Computed values

Task: estimate the r2SCAN with a full core hole result for an O atom (neighbours Ga at 1.86 Å (which has 5 O), In at 2.02 Å (6 O), In at 2.11 Å (6 O)) in amorphous InGaZnO4 (defect-free, quenched sample 6, 1 eV broadening, energy scale calibrated to ZnO's measured peak) (remark: not checked against measurements; a learned potential made the glass).
Answer: oxygen K-edge photoabsorption cross section at peak 1 of 4 0.60 Mb, O K-edge absorption cross section at the 2nd of 4 peaks 0.97 Mb, O K-edge NEXAFS cross section at the 3rd of 4 maxima 0.91 Mb and maximum cross-section of the 4th of 4 peaks in the O K-edge absorption spectrum 0.37 Mb

Q: What does transition-state theory on ωB97M-V//r2SCAN+rVV10 give for the reaction Ru(chd)(CO)3 → Ru(chd)(CO)2* + CO (Ru(chd)(CO)3 = tricarbonyl(1,3-cyclohexadiene)ruthenium) at a full inhibitor layer of (dimethylamino)trimethylsilane (bound by SiMe3(NMe2) + H* → SiC3H9* + C2H7N; 0.7 per nm²) on methylated amorphous SiO2 (a model of SiOCH), with 2.8 Si-CH3 and 1.4 OH per nm² (1.45 nm² cell, gas at 10 Pa) (remark: not checked against measurements; a product has no bond to the surface, and might desorb; one patch of a glass that a learned potential made; the slab may have a lower form; with estimated vibrations)?
A: The log10 of the reverse rate constant in s⁻¹ at 250 °C is 11.7, the Arrhenius activation energy for desorption of the gaseous product at 250 °C is 0.20 eV and the log10 k_des (k_des in s⁻¹) for the gaseous product at 250 °C is 12.8.